1. ZnPdF<sub>6</sub> in R-3, rhombohedral: DFT (r2SCAN) D<sub>calc</sub> 4.91 g/cc, E<sub>hull</sub> (compound itself excluded from the hull) -78 meV per atom, cohesive energy 3.23 eV atom⁻¹ [experiment: density 4.9 g/cm³ (LiSbF6 type, X-ray)]
2. LaOBr in P4/nmm: rev-vdW-DF2 heat of formation -3.13 eV atom⁻¹
3. BiSbO<sub>4</sub> (bismuth antimonate) in P-1, triclinic: DFT (r2SCAN) lattice thermal conductivity along the most conductive direction at 300 K (BTE, r2SCAN) 3.04 W/mK
4. parkerite-type Rh<sub>3</sub>Bi<sub>2</sub>S<sub>2</sub>: r²SCAN+rVV10, from the Fermi surface mean plasma energy ħω_p 2.48 eV